Calculated properties

PBEsol ΔSCF on r2SCAN+rVV10 geometries predicts that a surface Hf atom (bonded to 5 O and N, and to Cl of the adsorbate; 1.2 Å below the adsorbate-free surface's top heavy atom) beside reacted Cl2 (split into Cl (on Hf) and Cl (on N)) on monoclinic HfO2(001) after amination, with bridge-bonded NH2 at 3.8 nm⁻² and bridge-bonded OH at 3.8 nm⁻² (0.95 nm⁻² coverage) (remark: its lab check passed, but had no case like this; the surface is metastable, as it has a lower form; other products may be lower; less sure for a transition metal in a compound) has a core-level Hf 4f7/2 binding-energy shift (relative to the substrate's own line) of 0.13 eV.